1. clean Si(001)-(2×1) surface, band of the bend of SiH bonded to three Si (2 modes per cell) at the reacting site after the step NH3(g) → NH2* + H* (at the two atoms of one dimer (bare Si and bare Si)), lateral cell size 2.4 nm²: rev-vdW-DF2 (remark: not checked against measurements; the product may have lower forms) infrared band strength per cell for out-of-plane polarisation 0.3 km/mol
2. α-cristobalite SiO2(101) with 2.4 OSiMe3 and 2.4 OH per nm², band of the O-H stretch of OH bonded to Si (3 modes per cell), 1.6 nm² cell: r²SCAN+rVV10 (remark: not checked against measurements; one of several forms of this termination) infrared band strength per cell for out-of-plane polarisation 18 km/mol
3. β-Si3N4(0001) with 6.0 NH2 and 6.0 NH per nm², band of the umbrella of CH3 bonded to N (3 modes per cell) at the reacting site after the step N-H* + Hf(NEtMe)4 → N-Hf(NEtMe)3* + HNEtMe, 1.5 nm² cell: PBEsol (remark: not checked against measurements; the product may have lower forms) infrared band strength per cell for out-of-plane polarisation 0.5 km/mol